- Al(C₂H₅)₂(CH₃O)(ads) on Al₃Ta(110) with Al termination: rev-vdW-DF2 (remark: this method missed its lab check on binding energies; some starts fell apart, so it may be short-lived) adsorption free energy in the harmonic approximation at 200 °C and 10 Pa -0.65 eV, adsorption free energy in the harmonic approximation at 300 °C and 10 Pa -0.35 eV, adsorption free energy in the harmonic approximation at 400 °C and 10 Pa -0.05 eV
- Co (0001), bare, reaction [C2H3O2]* + Ru(tmm)(CO)3 → [C2H3O2]Ru(tmm)(CO)2* + CO (Ru(tmm)(CO)3 = tricarbonyl(trimethylenemethane)ruthenium) at a full inhibitor layer of acetic acid (bound by AcOH → C2H3O2* + ½ H2; 6.8 per nm²), A = 1.47 nm², P = 10 Pa: transition-state theory on rev-vdW-DF2//r2SCAN+rVV10 (remark: not checked against measurements; from a constrained structure, not a true saddle; with estimated vibrations) activation energy for reaction out of the adsorbed state from the Arrhenius equation at 250 °C 2.00 eV, common logarithm of the forward reaction rate coefficient (per second, from the adsorbed state) at 250 °C -6.8, log10(k_rev/s⁻¹) at 250 °C 5.0, log10 of the reaction probability at 250 °C -21.5
- Al(CH₃CH(CH₂)CH₃)3(ad) + TiBr₄(ad) → Al(CH₃CH(CH₂)CH₃)3Br(ad) + TiBr₃(ad) on γ-TiAl(110) (Al-terminated): harmonic transition-state theory on r2SCAN+rVV10//rev-vdW-DF2 (remark: the same calculation in rev-vdW-DF2 missed its lab check on barriers; the energy of spin polarization is rev-vdW-DF2's; the saddle is only one stage's, and another may be higher; DFT didn't follow the whole path; the slab's lower magnetic state isn't used) log10(k_f/s⁻¹) at 200 °C, per site at unit coverages 5.8, log10(k_f/s⁻¹) at 300 °C, per site at unit coverages 7.3, log10(k_f/s⁻¹) at 400 °C, per site at unit coverages 8.3, log10 of the reverse reaction rate per site in s⁻¹ at unit coverages and 300 °C 8.4
- amorphous Si₃N₄ surface with 4.3 NH₂ nm⁻² and 4.3 NH nm⁻², reaction NH2* + PhCOOH → C7H5O2* + NH3 (PhCOOH = benzoic acid), A = 1.16 nm², P = 10 Pa: transition-state theory on HSE06-D3(BJ)//r2SCAN+rVV10 (remark: not checked against measurements; its edge-sharing tetrahedra may be unusually reactive; one patch of a glass that a learned potential made; the slab has a lower form) Arrhenius activation energy for desorption of the gaseous product at 250 °C 0.21 eV, log10 k in s⁻¹ for the product desorption step at 250 °C 12.9
- atomic Cu adsorbed on Al-terminated θ-CuAl2(001) precovered with 2.7 Al per nm², slab area 1.46 × 10⁻¹⁴ cm² per cell: optB88-vdW//rev-vdW-DF2 (remark: the same calculation in rev-vdW-DF2 missed its lab check on clean surfaces; the surface itself rearranges) change in adsorption energy relative to the clean surface (positive = weaker binding) -0.53 eV
- monoclinic hafnia, F–Al complex (Fᵢ–Al_{Hf}), charge -2, on the O site with 3 Hf at 2.04 to 2.14 Å, atom: O with 1 Al at 1.83 Å, 2 Hf at 2.06 to 2.07 Å and 1 F at 2.37 Å, 1.8 Å from the defect: r2SCAN ΔSCF (remark: such values missed their lab check) oxygen 1s core-electron binding energy minus its value at the same site in the defect-free lattice -0.43 eV, O 1s core-level binding energy shift relative to the average over O sites in the perfect crystal -0.67 eV, initial-state component of the oxygen 1s XPS chemical shift, referenced to the same crystallographic site in the defect-free host -0.67 eV, core-hole screening component of the oxygen 1s XPS chemical shift vs. the same crystallographic site in the defect-free crystal 0.24 eV
- In on B's site beside a vacancy of N in free-standing monolayer h-BN: r2SCAN+rVV10 + SOC (remark: the conduction band edge is a weakly bound state; such values missed their lab check) (+/0) charge transition level below the CBM 4.16 eV, (0/-) charge transition level below the CBM 2.26 eV
- V₃CP [#63], geometry optimized at the r²SCAN level, axis convention a < c < b: LAK Sharvin conductance per unit area through the (111) plane 0.688 ×10¹⁵ S/m²
- oxygen vacancy in amorphous In–Ga–Zn–O (In:Ga:Zn = 4:2:3), average of (1 In, 1 Ga, 1 Zn)-coordinated O sites: r²SCAN (remark: a learned potential made the glass; not checked against measurements) ΔE_site relative to the average oxygen site (charge +2) 0.12 eV
- HF adsorbed on Mo(110), with half a layer of O in threefold hollows (2×1), coverage 0.89 per nm², reacted: split into F (on Mo) and H (on Mo), 1 F-H bond opened: rev-vdW-DF2 (remark: not checked against measurements; other products may be lower) reaction energy for chemisorption from the gas, with reaction at the surface (negative = exothermic) -1.35 eV
- aqueous cleavage of the Al-O bond of [Al(H2O)5-OH2]³⁺ by water, water exchange in pure water, 3 additional explicit water molecules: DLPNO-CCSD(T)/CBS//B3LYP-D4 plus ωB97M-V/SMD solvation (remark: this method missed its lab check; the change with temperature is unreliable; continuum solvation is poor at so high a charge; ωB97M-V's barriers on metals are below measured ones) log10 of the per-bond transition state theory rate in s⁻¹ at 80 °C in pure H2O 4.4, log10 of the per-bond transition state theory rate in s⁻¹ at 160 °C in pure H2O 6.0
- gaseous PdCp2: ωB97M-V//PBE0-D3(BJ) (remark: a ground state's spin is unsure) ground-state spin multiplicity 3
- perovskite cell of 8 SrTiO₃ units with 3 of its titanium atoms replaced by tin, one stress-free quasi-random supercell, space group: P1, pseudocubic axes: a ≤ b ≤ c, single domain, temperature: 0 K, strain: fixed: LDA (remark: the same calculation in r2SCAN+rVV10 missed its lab check; a very soft mode makes the permittivity uncertain along one axis; functionals disagree over twofold along one direction; functionals disagree on how polar it is; the cell is polar, so this may be a frozen ferroelectric's response; omits the quantum motion that keeps real SrTiO3 non-polar) smallest principal component of the static permittivity tensor 83.4, intermediate principal static relative permittivity 209, largest principal zero-frequency dielectric constant 248
- rutile-phase TiO₂ doped substitutionally with 1 Al in place of Ti and interstitially with 1 H per 8 formula units, most stable configuration found, (101)-oriented film coherently strained on RuO₂, P1 symmetry, axes of the ideal rutile cell, monodomain, 0 K, fixed strain: r2SCAN+rVV10 with PBEsol's Born charges and ε∞ (remark: this method missed its lab check; for one orientation of the dopants; r2SCAN+rVV10 missed a lab check of how strain shifts anatase's soft mode; undoped rutile TiO2 comes out much too soft) induced out-of-plane polarisation at a field of 1 MV/cm, in the softer sense 11.36 μC/cm², out-of-plane energy storage density at 1 MV/cm (softer polarity) 5.75 J/cm³
- nitrogen substituting for oxygen in amorphous InGaZnO₄, q = 0, d(N–Ga) = 1.89 Å, d(N–Zn) = 1.95, 1.95 Å: r²SCAN (remark: a learned potential made the glass) net charge on that N (Bader partitioning) -1.11 e
- a-SiO₂ (4.1 OH/nm²), tris(dimethylamino)silane adsorbed, 1.45 nm² of surface per supercell: r2SCAN+rVV10 (remark: one patch of a glass that a learned potential made; the slab has a lower form) μ_cell(after adsorption) − μ_cell(before adsorption), positive for the positive end outward 0.50 e Å, zero-point energy correction to the adsorption energy 0.09 eV, harmonic adsorption entropy at 250 °C and 1 bar -226 J/(mol K)
- (0001)-oriented wurtzite AlN between short-circuited tantalum-terminated TaC(111) electrodes, thickness 8 cation planes, B1-TaC strained in plane to the ferroelectric, atomically sharp interfaces, monodomain: HSE06 band edges on the r2SCAN+rVV10 line-up (remark: this method missed its lab check) n-type Schottky barrier with polarisation pointing away from the interface 2.77 eV, electron Schottky barrier height with polarization pointing toward the interface 1.90 eV, depth of the valence-band maximum below the electrode Fermi level (P away from the interface) 2.87 eV, hole barrier height for polarization directed toward the interface 3.75 eV
- amorphous In-Ga-Zn oxide (In:Ga:Zn = 1:3:6), O atom (bonded to 4 Zn; 2.71 Å from the defect) at an O vacancy holding one H (charge -1; as H on metal; the missing O was bonded to 2 Ga and 2 Zn; nearest metals Ga at 1.8 Å, Ga at 2.2 Å, Zn at 2.4 Å, Zn at 2.6 Å and Zn at 2.9 Å): LAK on r2SCAN geometries (remark: such values missed their lab check; a learned potential made the glass; metals trap two of the electrons, and in HSE06 such forms are almost never as stable as charge +1) NQCC C_Q for ¹⁷O -2.61 MHz
- gas-phase dissociation C2F5COF⁻ → C2F5 + FCO⁻ (much stretched), parent molecule: pentafluoropropionyl fluoride: ωB97M-V//ωB97X-D3(BJ) (remark: not checked against measurements) energy change on dissociation at 0 K 2.01 eV
- gaseous Ni(MeCp)2, name: bis(methylcyclopentadienyl)nickel: ωB97M-V//ωB97X-D3(BJ) (remark: not checked against measurements) EA_adiab 0.58 eV
- amorphous Ga2O3, Ga atom (bonded to 4 O at 1.81 to 1.88 Å), defect-free, quenched sample 4: r2SCAN with semicore states (remark: such values missed their lab check; a learned potential made the glass) C_Q (e²qQ/h) of ⁷¹Ga -21.9 MHz
- missing Al atom in the fcc Al(331) surface, surface reconstruction not considered: GGA-PBEsol (remark: not checked against measurements) formation energy with respect to the bulk 0.17 eV
- gas-phase reaction CF3 → CF2 + F: a collision-limit estimate on PBE0-D3(BJ) (remark: not checked against measurements) upper bound on log10(k∞/s⁻¹) at 200 °C -24.5, upper bound on log10(k∞/s⁻¹) at 300 °C -17.2, upper bound on log10(k∞/s⁻¹) at 400 °C -12.2
- amorphous In-Ga-Zn oxide (In:Ga:Zn = 2:1:1), O atom (neighbours Ga at 2.02 Å (which has 6 O), In at 2.14 Å (4 O), In at 2.27 Å (5 O), In at 2.32 Å (4 O); 2.91 Å from the defect) at an O vacancy (charge +1; the missing O was bonded to 4 In; nearest metals In at 1.9 Å, In at 2.3 Å, In at 2.5 Å, In at 2.7 Å and In at 3.6 Å): HSE06 on r2SCAN geometries (remark: a learned potential made the glass; this form is never the stable one in HSE06) atomic s spin population ρ_s in the PAW sphere 0.005 electrons, p-electron spin moment of the atom within its PAW sphere 0.043 electrons